First-principles data

| formula | functional | base-10 logarithm of the contact resistivity in Ω·cm² |
|---|---|---|
| B-on-Si defect in atomic layer 3 (site 1, next to 4 Si atoms) of the Si/amorphous Ti0.50Si0.50 junction, sample 21 | a tunnelling model on r2SCAN (VASP, relaxed) | -9.40 |